crystal & symmetry & system & theory & remark & result \\
\hline
Co1 Mn1 V6 & Cmmm & under an applied pressure of 5 GPa & HSE06 & - & electronic density of states near the Fermi level (within about 0.4 eV) 0.619 states/eV per atom \\
Al1 Cu3 Ga1 Hf2 Ni1 & P3m1 & under an applied pressure of 7.5 GPa & r2SCAN & - & electronic density of states near the Fermi level (within about 0.4 eV) 0.381 states/eV per atom \\
In3 Pu1 & Pm$\bar{3}$m & - & LDA & - & electronic density of states near the Fermi level (within about 0.4 eV) 1.612 states/eV per atom; maximum atom-resolved spin moment 5.282 Bohr magnetons \\
Pt4 S7 Se3 Ta1 & P3m1 & +2.25% shear deformation between [1$\bar{1}$00] and [0001] & HSE06+D3(BJ) & - & electronic density of states near the Fermi level (within about 0.4 eV) 0.118 states/eV per atom \\
Fe4 Ga1 Zn1 & C2/m & uud state & LDA (VWN) & - & electronic density of states near the Fermi level (within about 0.4 eV) 1.009 states/eV per atom; near-E$_{F}$ spin polarization 6.38 %; maximum atom-resolved spin moment 2.059 Bohr magnetons; relative energy ΔE (FM start = 0) 129.2 meV per Fe atom \\
Cr1 N2 W1 & R3m & parallel spin alignment & r2SCAN & - & electronic density of states near the Fermi level (within about 0.4 eV) 0.397 states/eV per atom; near-E$_{F}$ spin polarization -25.29 %; maximum atom-resolved spin moment 2.424 Bohr magnetons \\
Ta3W13 & Amm2 & at 10 GPa & PBEsol & - & electronic density of states near the Fermi level (within about 0.4 eV) 0.404 states/eV per atom \\
As12 La1 Os4 & Im$\bar{3}$ & - & r2SCAN & - & electronic density of states near the Fermi level (within about 0.4 eV) 0.581 states/eV per atom \\
Ba1 Nb5 O8 & P4/m & - & r2SCAN & - & electronic density of states near the Fermi level (within about 0.4 eV) 0.165 states/eV per atom \\
Ba3 N6 W2 & I4/mmm & - & vdW-DF-cx & - & electronic density of states near the Fermi level (within about 0.4 eV) 0.142 states/eV per atom \\
Ni8SbP2 & C2/m & - & LDA & - & electronic density of states near the Fermi level (within about 0.4 eV) 0.551 states/eV per atom \\
As1 Mn1 Pd5 & P4/mmm & spin spiral with a rotation angle of 120° & PBEsol & - & electronic density of states near the Fermi level (within about 0.4 eV) 0.437 states/eV per atom; maximum atom-resolved spin moment 3.959 Bohr magnetons \\
Ge1 Hf1 Ru1 & Pnma & - & HSE06 & - & electronic density of states near the Fermi level (within about 0.4 eV) 0.176 states/eV per atom \\
MgMn2O4 & R3m & - & PBEsol & not the ground state & electronic density of states near the Fermi level (within about 0.4 eV) 0.398 states/eV per atom; near-E$_{F}$ spin polarization -71.06 %; maximum atom-resolved spin moment 4.095 Bohr magnetons \\
As2 Bi3 La6 Sb1 & C2/m & +2% biaxial strain parallel to (010) & PBEsol & - & electronic density of states near the Fermi level (within about 0.4 eV) 0.249 states/eV per atom; E$_{strain}$ 8.278 meV/atom; mean in-plane stress σ$_{∥}$ (positive = tensile) 1.982 GPa \\
Sr3Ta2TiO9 & P-3m1 & -1.6% uniaxial strain along [11-20] & PBEsol+D3(BJ)-ATM & - & electronic density of states near the Fermi level (within about 0.4 eV) 0.212 states/eV per atom; E$_{strain}$ 2.299 meV/atom; uniaxial stress (tension positive) -3.716 GPa \\